Q: What does HSE06 give for a sodium-on-magnesium substitution in cubic MgO (space group Fm$\bar{3}$m) (net spin 1 μB at charge 0 and 0 μB at charge -1)?
A: The mass-weighted displacement ΔQ between the charge states (0/-1) is 1.18 amu^½ Å and the largest displacement of an atom between the charge states (0/-1) is 0.11 Å.

Task: estimate the PBEsol ΔSCF on r2SCAN+rVV10 geometries result for an N atom (bonded to 2 C and Zr, and to Si of the surface; one of 3 alike) of intact adsorbed Zr(NMe2)4 on clean β-Si$_{3}$N$_{4}$(0001) surface (coverage 0.67 per nm²) (remark: not checked against measurements; the surface is metastable, as it has a lower form; partly dissociated, with a bond stretched by over 18%).
Answer: core-level N 1s binding-energy shift (relative to N bonded to 2 C and Zr in gaseous Zr(NMe2)4) 1.77 eV

Q: What does PBEsol ΔSCF on r2SCAN+rVV10 geometries give for a surface Hf atom (bonded to 6 O, and to F of the adsorbate; 1.3 Å below the adsorbate-free surface's top heavy atom; one of 2 alike) beside intact adsorbed BF3 on bare monoclinic HfO2(-111) (coverage 0.76 per nm²) (remark: its lab check passed, but had no case like this; its calibration, in a metal, may not carry over; less sure for a transition metal in a compound)?
A: The core-level Hf 4f7/2 binding energy (from the vacuum level of the adsorbate-free surface, calibrated to one measured line) is 21.47 eV.

Q: What does harmonic transition-state theory on RPBE//rev-vdW-DF2 give for SiF* dissociation to F* and Si* on the Pt(111) surface (remark: the saddle has no imaginary mode on a rigid slab)?
A: The log10 of the forward rate constant in s⁻¹ (200 °C) is -13.7, the log10 of the forward rate constant in s⁻¹ (300 °C) is -9.0, the log10 of the forward rate constant in s⁻¹ (400 °C) is -5.7 and the log10 of the backward rate constant in s⁻¹ (300 °C, per site at unit coverages) is 12.8.

Task: estimate the PBEsol ΔSCF on r2SCAN+rVV10 geometries result for a surface O atom (bonded to H and Zr, and to Ga of the adsorbate; 0.9 Å above the adsorbate-free surface's top heavy atom) beside intact adsorbed GaEt3 on ZrO$_{2}$($\bar{1}$11) (monoclinic, hydroxylated, bridging OH at 4.5 nm⁻²) (coverage 0.75 per nm²) (remark: its lab check passed, but had no case like this; a bond of the surface opens).
Answer: core-level O 1s binding energy (from the vacuum level of the adsorbate-free surface, calibrated to one measured line) 536.03 eV and core-level O 1s binding-energy shift (relative to the substrate's own line) 1.20 eV

Q: What does HSE06 on r2SCAN geometries give for an H on metal at an O vacancy holding two H (charge +2) in In$_{2}$O$_{3}$ in the amorphous state (remark: such values missed their lab check, which had only other elements; a learned potential made the glass)?
A: The size of the quadrupole coupling C_Q of ²H (mean over 7 sites) is 0.044 MHz, the size of the quadrupole coupling C_Q of ²H (lowest of 7 sites) is 0.031 MHz, the size of the quadrupole coupling C_Q of ²H (highest of 7 sites) is 0.054 MHz and the scatter (1σ) of the size of the quadrupole coupling C_Q of ²H (over 7 sites) is 0.009 MHz.

Q: What does r2SCAN ΔSCF on r2SCAN+rVV10 geometries give for a surface Zn atom (bonded to 2 F and 3 O; 1.3 Å below the adsorbate-free surface's top heavy atom) beside reacted XeF2 (split into FXe (on O) and F (on Zn)) on ZnO(10$\bar{1}$0) (wurtzite), fluorinated, 11.9 F per square nanometre (coverage 0.75 per nm²) (remark: its lab check passed, but had no case like this; the surface is metastable, as it has a lower form; its calibration, in a metal, may not carry over; other products may be lower)?
A: The core-level Zn 2p3/2 binding energy (from the vacuum level of the adsorbate-free surface, calibrated to one measured line) is 1028.43 eV.

Task: estimate the DD-r2SCAN result for a vacancy of O next to a vacancy of O in α-quartz SiO2 (space group P3221) (net spin 1 μB at charge +3 and 0 μB at charge +2, in a metastable form at charge +2) (remark: one charge is never the lowest (negative U); an unsure charge correction; one vibration describes it poorly; such barriers missed their lab check, and real ones can be far lower).
Answer: Marcus capture barrier (electron capture at charge +3) 1.87 eV, classical capture barrier from the configuration-coordinate curves (hole capture at charge +2) 1.18 eV and Marcus capture barrier (hole capture at charge +2) 0.21 eV

Q: What does PBEsol give for Y,V-codoped polar orthorhombic ZrO$_{2}$ (Pca2₁) with 6.25% Y and 6.25% V on the cation sites (stress-free, one quasi-random Zr28Y2V2O64 cell, uniform polarization reversal through the tetragonal structure) (remark: not checked against measurements)?
A: The energy of the reversed state relative to the start, with the dopants left in place is -3.6 meV per formula unit and the spontaneous polarization (half the charge switched along c) is 43.9 μC/cm².

Q: What does r2SCAN+rVV10 on r2SCAN geometries give for cesium interstitial in amorphous Si$_{2}$N$_{2}$O (Fermi level at mid-gap) (remark: not checked against measurements; a learned potential made the glass; the guest binds to a flaw of the glass in some cells)?
A: The most stable charge state is 1 e.

Task: estimate the DD-RSH-CAM result for Ba on Al's site in Al7BN8 (space group Cm) (an ordered alloy, on the 4b site with 4 N neighbours at a mean 1.90 Å) (remark: a lower state may be missing; this method missed its lab check on levels).
Answer: emission width at 300 K (electron capture at charge 0) 0.61 eV

Task: estimate the LAK ΔSCF on r2SCAN geometries result for a Zn atom (with a share of the trapped electrons; neighbours O at 1.95, 2.00 and 2.09 Å; nearest metal Zn at 2.59 Å; 4.69 Å from the defect) at interstitial H (charge -1; as a hydroxyl; nearest metals Zn at 2.3 Å, Zn at 2.5 Å, Zn at 2.5 Å, Zn at 2.6 Å and Ga at 2.9 Å) in amorphous oxide with a metal composition of In:Ga:Zn = 1:1:4 (remark: not checked against measurements; a learned potential made the glass; it may ionize in a larger cell; metals trap two of the electrons, and in HSE06 such forms are almost never as stable as charge +1; includes a lasting rearrangement of the glass; without the cell's charged background, about 0.2 eV higher per unit of positive charge).
Answer: core-level Zn 2p binding-energy shift (relative to its element's mean in the defect-free film) -0.29 eV

Task: estimate the B3LYP-D4/C-PCM result for the third transition state in the aqueous cleavage of the Si-N bond of Si(NHSiH3)(NH2)2-NHSiH3 (a cluster model of silicon nitride) by HF with HCl (3 further explicit waters, etchant at 1 mol/L, its parts already together, associative path; at this point: 2 H transfers).
Answer: Si-N distance (bond to the leaving group) 1.887 Å and magnitude of the imaginary frequency 1265 cm-1

Q: What does r2SCAN molecular dynamics give for the recoil ejection of Cl from the surface of hydroxylated α-Al2O3(0001), with 15.3 bridging OH per nm², then modified (added HCl: 0.7 per nm²) (kick along the outward normal to the Cl atom, which has no covalent bonds to the surface and is outermost, 1.37 nm² cell at 0 K) (remark: not checked against measurements; it's an ion on the surface but leaves neutral, so this includes moving an electron; from the kinematics of one elastic head-on hit from behind, so not a sputtering threshold)?
A: The minimum He ion energy to give the threshold recoil is 15.9 eV, the minimum Ne ion energy to give the threshold recoil is 6.28 eV, the minimum Ar ion energy to give the threshold recoil is 5.83 eV, the minimum Kr ion energy to give the threshold recoil is 6.95 eV, the minimum Xe ion energy to give the threshold recoil is 8.67 eV and the minimum electron energy to give the threshold recoil is 86.5 keV.

Q: What does PBEsol give for an isolated Sb atom on 2×1-reconstructed Si(100) with each dimer atom capped by one H (remark: the same calculation in r2SCAN+rVV10 missed its lab check on barriers)?
A: The hopping diffusion barrier in the easiest direction is 1.534 eV and the hopping diffusion barrier in the second easiest direction is 1.608 eV.

Q: What does PBEsol ΔSCF on r2SCAN+rVV10 geometries give for an Al atom (in CH3AlCl2; bonded to C and 2 Cl, and to 2 Si and 2 Ti of the surface) of reacted AlMeCl2 (inserted into a surface bond) on clean (001) face of TiSi$_{2}$ in the C54 structure (coverage 0.64 per nm²) (remark: its lab check passed, but had no case like this; the thin slab distorts; the surface is metastable, as it has a lower form; its calibration, in a metal, may not carry over; other products may be lower)?
A: The core-level Al 2p3/2 binding energy (from the Fermi level, calibrated to one measured line) is 74.04 eV.

Task: estimate the r2SCAN+rVV10//rev-vdW-DF2 result for the surface reaction CH$_{3}$CNHCH$_{2}$_ads → CH$_{3}$CNHCH_ads + H_ads on CoSi$_{2}$(110), Co/Si termination (remark: not checked against measurements).
Answer: reaction energy (each species adsorbed separately) 0.08 eV

Task: estimate the detailed balance with unit sticking on rev-vdW-DF2 result for Al(iPr-amd)I2 adsorbed on Al/Cu-terminated θ-CuAl2(101) (iPr-amd: N,N'-diisopropylacetamidinate) (remark: this method missed its lab check on binding energies; some starts fell apart, so it may be short-lived).
Answer: log10 of the desorption rate constant in s⁻¹ (200 °C) 6.5, log10 of the desorption rate constant in s⁻¹ (300 °C) 8.8 and log10 of the desorption rate constant in s⁻¹ (400 °C) 10.4

Task: estimate the RPBE on r2SCAN+rVV10 geometries result for a short-circuited Mo(110)/HfO$_{2}$(001)/Mo(110) capacitor with a polar Pca2_1 film (8 cation planes thick, bcc Mo strained to fit the film, abrupt single-domain model, polarization counted from cubic fluorite, with 1/2 O added for each outermost cation at its top interface, polarized toward the top interface) (remark: not checked against measurements; includes any change in the interface's reconstruction).
Answer: energy change from the stoichiometric interface (relative to O2 at 0 K, uncorrected) -3.55 eV per O added

Q: What does r2SCAN give for Al on Ga's site next to Ca on Ga's site in wurtzite GaN (space group P63mc) (charge -1)?
A: The Bader charge of N (one atom 3.4 Å from the defect's centre) is -1.80 e, the Bader charge of N (one atom 3.5 Å from the defect's centre) is -1.62 e, the Bader charge of Ga (one atom 3.6 Å from the defect's centre) is 1.60 e, the Bader charge of N (one atom 3.7 Å from the defect's centre) is -1.67 e, the Bader charge of Ga (one atom 4.1 Å from the defect's centre) is 1.61 e and the Bader charge of Ga (mean over 3 atoms 4.2 Å from the defect's centre) is 1.61 e.

Task: estimate the RPBE on r2SCAN geometries result for In dissolved in hexagonal NbSi$_{2}$ (space group P6$_{2}$22) (rich limits set by the pure elements or spontaneous vacancies, ignoring other compounds) (remark: not checked against measurements).
Answer: equilibrium activation energy of diffusion as an interstitial, from its most stable site (Nb-rich) 5.58 eV and equilibrium activation energy of diffusion as an interstitial, from its most stable site (Si-rich) 4.79 eV

Q: What does BEEF-vdW on rev-vdW-DF2 geometries give for an ordered monolayer of the amine C12H27N (R-NH2 → RNH2*, R = dodecyl) on bare Ti(0001) (4.49 molecules per nm², 1 per cell) (remark: this kind of calculation missed its lab check; r2SCAN+rVV10's magnetism here may be an artefact; such changes were mostly too negative; without spin, though the layer may be magnetic)?
A: The change in work function on coating is -2.61 eV.

Q: What does r2SCAN give for an O atom (bonded to 1 In and 2 Zn; to 1 In and 3 Zn without the defect; 2.99 Å from the defect) at two interstitial H from a split H2 (charge 0; as one H on metal and a hydroxyl; the metals nearest to either H are Zn at 1.6 Å, Zn at 1.7 Å, In at 2.6 Å, Zn at 2.6 Å and In at 2.6 Å) in amorphous In-Zn-O with In:Zn = 2:1 (remark: not checked against measurements; a learned potential made the glass; with the core hole its sign may differ)?
A: The initial-state O 1s binding-energy shift (relative to its element's mean in the defect-free film) is -0.27 eV and the initial-state O 1s binding-energy shift (relative to the same atom without the defect) is -0.44 eV.

Task: estimate the HSE06 on r2SCAN geometries result for an O atom (bonded to 1 In and 4 Zn; 2.44 Å from the defect) at interstitial H (charge +1; as a hydroxyl; nearest metals Zn at 2.4 Å, Zn at 2.5 Å, Zn at 2.6 Å, Zn at 2.7 Å and In at 2.7 Å) in amorphous In-Zn-O with In:Zn = 1:2 (remark: such values missed their lab check; a learned potential made the glass).
Answer: quadrupole coupling C_Q of ¹⁷O 2.59 MHz

Q: What does binary-encounter-Bethe (BEB) theory on G0W0 levels//ωB97X-D3(BJ) give for gaseous Te(SiMe3)F (name: fluoro(trimethylsilyl)tellurium) (remark: not checked against measurements)?
A: The total electron-impact ionization cross section at 10 eV is 0.554 Å², the total electron-impact ionization cross section at 12 eV is 1.53 Å², the total electron-impact ionization cross section at 15 eV is 3.50 Å², the total electron-impact ionization cross section at 20 eV is 7.92 Å², the total electron-impact ionization cross section at 30 eV is 13.9 Å² and the total electron-impact ionization cross section at 50 eV is 18.4 Å².

Q: What does transition-state theory with Eckart tunneling on PBE0-D3(BJ)//ωB97X-D3(BJ) give for gas-phase CH$_{4}$ activation by Ru(CH$_{2}$CHCH$_{2}$)$_{2}$ through oxidative addition to yield RuH(CH$_{2}$CHCH$_{2}$)$_{2}$(CH$_{3}$) (remark: the same calculation in ωB97M-V missed its lab check on rates; may be far slower at low pressure)?
A: The log10 of the rate constant in cm³ molecule⁻¹ s⁻¹ (100 °C, high-pressure limit) is -16.8, the log10 of the rate constant in cm³ molecule⁻¹ s⁻¹ (200 °C, high-pressure limit) is -16.0, the log10 of the rate constant in cm³ molecule⁻¹ s⁻¹ (300 °C, high-pressure limit) is -15.5 and the log10 of the rate constant in cm³ molecule⁻¹ s⁻¹ (400 °C, high-pressure limit) is -15.1.

Q: What does r2SCAN give for an added oxygen atom in amorphous Ti$_{60}$Ni$_{40}$ (in one cell, at the highest saddle of the easiest endless path, with nearby atoms Ti 1.88, Ti 1.94, Ti 1.97, Ni 2.17 Å away) (remark: a learned potential made the glass)?
A: The Bader charge of O is -1.32 e, the rough partial volume of O is 7.9 Å³, the change in the cell's magnetic moment on adding O is -0.92 μB and the largest displacement of a host atom (one of Ti) is 0.32 Å.

Task: estimate the ωB97M-V//r2SCAN+rVV10 result for the reaction PH3(g) → PH2* + H* (dissociative adsorption; PH2 goes to the Ga atom and H to the As atom) at two bonded surface atoms (bare Ga and bare As) on pristine GaAs(110) surface with +1.5% strain applied in the surface plane (1.39 nm² cell) (remark: not checked against measurements).
Answer: adsorption energy before reaction (negative if bound) -0.78 eV and reaction energy (from the separated reactants to the product) -0.59 eV

Task: estimate the r2SCAN result for cubic ZrN (space group Fm$\bar{3}$m) (under a constant hydrostatic pressure of 4 GPa, in tension along [111], other stresses relaxed, stress and strain counted from the hydrostatic state) (remark: past the first instability in r2SCAN).
Answer: transverse strain (along [1-10], at 37.5% tensile strain) -4.7 %, transverse strain (along [1-10], at 40% tensile strain) -4.7 %, transverse strain (along [1-10], at 42.5% tensile strain) -4.9 %, transverse strain (along [1-10], at 45% tensile strain) -5.0 % and transverse strain (along [1-10], at 47.5% tensile strain) -5.5 %

Q: What does binary-encounter-Bethe (BEB) theory on Hartree-Fock orbitals with an ωB97M-V threshold give for gaseous ZnCl(OAc) (name: (acetato)chlorozinc) (remark: this method missed its lab check)?
A: The peak total electron-impact ionization cross section is 12.0 Å².

Q: What does PBEsol give for tungsten atoms randomly occupying rhodium lattice sites in cubic Rh (space group Fm$\bar{3}$m) (5.8 per 100 lattice sites)?
A: The shortest distance from W to the nearest W is 2.82 Å, the shortest distance from W to the nearest Rh is 2.57 Å and the shortest distance from Rh to the nearest Rh is 2.62 Å.

Task: estimate the unimolecular rate theory on PBE0-D3(BJ) result for gaseous CF2C(OH)CHC(CF3)OH (10 Pa in 100 Pa of N2) (remark: the same calculation in ωB97M-V missed its lab check on main-group rates; faster routes may be missing).
Answer: log10 of the total one-step unimolecular decomposition rate in s⁻¹ (100 °C) -12.8, log10 of the total one-step unimolecular decomposition rate in s⁻¹ (200 °C) -7.2, log10 of the total one-step unimolecular decomposition rate in s⁻¹ (300 °C) -3.6, log10 of the total one-step unimolecular decomposition rate in s⁻¹ (400 °C) -1.0 and temperature at which the total one-step unimolecular decomposition rate reaches 0.01 s⁻¹ 360 °C